- Tl5Br2Cl3 (space group C2/m): r2SCAN+rVV10 heat of formation -1.1 eV atom⁻¹
- B2SeS2 (space group I41md): r²SCAN heat of formation -0.3 eV atom⁻¹